Within HSE06, Ag3Zn3Al(0001) [P63/m] (8.9 Å thick layer) is found to have a work function of 4.46 eV. Within r2SCAN, the (101) surface of Ba3Ti2O6 [I4/mmm] (7.8 Å film) is found to have a work function of 2.17 eV. A two-dimensional crystal of Ti2VSe6 [C2/m] (2 ML) was studied in mBEEF, where its work function equals 6.04 eV. Au3Ag2In(11-20) [P-6m2] (8.9 Å thick layer) was studied in HSE06, where its work function equals 4.35 eV. Hf3RhCo2Al3(10-10) [P-62m] (17.8 Å thick layer) was studied in HSE06, where its work function equals 3.98 eV. LaIrIn4(001) [Pmma] (22.3 Å thick layer) was studied in r2SCAN, where its work function equals 3.33 eV. MgYNi2Si2(11-20) [P-3m1] (6.0 Å thick layer) was studied in HSE06, where its work function equals 4.12 eV. Within r2SCAN, Eu5Pd2(001) [C2/c] (3.8 Å thick layer) is found to have a work function of 2.53 eV. Hf2TlC MAX phase(10-10) (8.6 Å thick layer) was studied in r2SCAN, where its work function equals 3.69 eV. A two-dimensional crystal of Nb3SBr7 [P3m1] (3 ML) was studied in r²SCAN+D3(BJ) (remark: doubtful), where its work function equals 6.15 eV. Within r²SCAN+rVV10, ScRuCoP2(100) [I-4m2] (5.7 Å thick layer) is found to have a work function of 4.53 eV. YGa3Al2(10-10) [P-3m1] (15.7 Å thick layer) was studied in HSE06, where its work function equals 4.13 eV.